Calculated properties

a-SiO2-coated MoS2 monolayer, S atom (bonded to 3 Mo at 2.35 to 2.36 Å; 1.0 Å from the defect's centre; 1.6 Å into the monolayer MoS2 from the interface) at an S vacancy (charge 0; 1.5 Å into the monolayer MoS2 from the interface) in a stack
functional: PBEsol ΔSCF on HSE06+D3(BJ) geometries
remark: atoms' shifts narrowly missed their lab check; one small model of the interface; includes a wider rearrangement of the stack; atoms move off their sites
S 2p core-level shift vs. the average line in pristine monolayer MoS2: -0.12 eV
initial-state part of the S 2p shift (relative to the mean line inside the monolayer MoS2 without the defect): -0.16 eV
final-state (screening) part of the S 2p shift (relative to the mean line inside the monolayer MoS2 without the defect): 0.04 eV

monoclinic HfO2, S atom occupying an O lattice site paired with a Ca atom occupying a Hf lattice site (SO–CaHf), charge -2, on the O site with 3 Hf at 2.04 to 2.14 Å, atom: S with 4 Hf at 2.37 to 3.13 Å, 8 O at 2.66 to 3.04 Å and 1 Ca at 2.70 Å, part of the defect
functional: PBEsol ΔSCF on r²SCAN geometries
remark: such values missed their lab check, which had only other elements
S 2p core-level binding energy shift relative to substitutional S on the O site in charge state 0: -0.61 eV

zinc blende InP in F-43m, S atom occupying a P lattice site paired with a N atom occupying a P lattice site (SP–NP), charge +1, atom: S with 4 In at 2.64 to 2.70 Å, part of the defect
functional: PBEsol ΔSCF on r²SCAN geometries
remark: such values missed their lab check, which had only other elements; one k-point can split like atoms by about 0.3 eV
S 2p core-level binding energy shift relative to substitutional S on the P site in charge state +1: -0.06 eV

β-Ga2O3, S atom occupying an O lattice site paired with a Mg atom occupying a Ga lattice site (SO–MgGa), charge +1, on the Ga site with 6 O at 1.94 to 2.07 Å and the O site with 3 Ga at 1.84 to 1.94 Å, atom: S with 1 O at 1.70 Å, 2 Ga at 2.24 to 2.38 Å and 1 Mg at 2.68 Å, part of the defect
functional: PBEsol ΔSCF on r²SCAN geometries
remark: such values missed their lab check, which had only other elements
S 2p core-level binding energy shift relative to substitutional S on the O site in charge state 0: 2.42 eV

zinc-blende GaAs in F-43m, Cu on Ga's site next to S on As's site, charge -1, atom: S with 1 Cu at 2.35 Å and 3 Ga at 2.42 Å, part of the defect
functional: HSE06 ΔSCF on r²SCAN geometries
remark: such values missed their lab check, which had only other elements; one k-point can split like atoms by about 0.3 eV
S 2p core-level binding energy shift relative to substitutional S on the As site in charge state +1: -0.66 eV

C in Fd-3m, substitutional S atom paired with a substitutional Al atom (SC–AlC), charge -1, atom: S with 3 C at 1.72 to 1.75 Å and 1 Al at 1.99 Å, part of the defect
functional: HSE06 ΔSCF on r²SCAN geometries
remark: such values missed their lab check, which had only other elements; one k-point can split like atoms by about 0.3 eV
S 2p core-level binding energy shift relative to substitutional S on the C site in charge state +2: -7.67 eV

zinc-blende ZnS in F-43m, vacancy of S next to interstitial H, charge +1, atom: S with 4 Zn at 2.25 to 2.37 Å, 3.8 Å from the defect
functional: HSE06 ΔSCF on r²SCAN geometries
remark: such values missed their lab check, which had only other elements
change in sulfur 2p binding energy from its perfect-crystal value: 0.58 eV

c-Si, interstitial Ni atom paired with a substitutional S atom (Ni_i–S_Si), charge +2, atom: S with 1 Ni at 2.16 Å and 3 Si at 2.31 to 2.55 Å, part of the defect
functional: HSE06 ΔSCF on r²SCAN geometries
remark: such values missed their lab check, which had only other elements; one k-point can split like atoms by about 0.3 eV; less sure, as charge may have moved towards the hole
S 2p core-level binding energy shift relative to substitutional S on the Si site in charge state 0: 1.12 eV

diamond-cubic Ge, substitutional S atom paired with a substitutional Bi atom (SGe–BiGe), at the measured lattice, charge -1, atom: S with 3 Ge at 2.27 to 2.84 Å, part of the defect
functional: HSE06 ΔSCF on r²SCAN geometries
remark: such values missed their lab check, which had only other elements; one k-point can split like atoms by about 0.3 eV
S 2p core-level binding energy shift relative to substitutional S on the Ge site in charge state 0: -1.04 eV

4H-SiC in P6_3mc, S atom occupying a C lattice site paired with a S atom occupying a C lattice site (SC–SC), 4H polytype, charge 0, on the C site with 4 Si at 1.89 Å and the C site with 4 Si at 1.88 to 1.90 Å, atom: S with 4 Si at 2.12 to 2.43 Å, part of the defect
functional: r²SCAN ΔSCF
remark: such values missed their lab check, which had only other elements
S 2p core-level binding energy shift relative to substitutional S on the C site in charge state +2: -1.52 eV
S 2p BE shift due to initial-state effects, relative to the S-on-C defect at q = +2: -1.37 eV
final-state relaxation contribution to the S 2p BE shift (reference: S on the C sublattice at charge +2): -0.15 eV

wurtzite GaN in P63mc, P on N's site next to S on N's site, charge +1, atom: S with 4 Ga at 2.23 to 2.27 Å, part of the defect
functional: r²SCAN ΔSCF
remark: such values missed their lab check, which had only other elements
S 2p core-level binding energy shift relative to substitutional S on the N site in charge state +1: -0.04 eV
S 2p BE shift due to initial-state effects, relative to the S-on-N defect at q = +1: 0.00 eV
final-state relaxation contribution to the S 2p BE shift (reference: S on the N sublattice at charge +1): -0.04 eV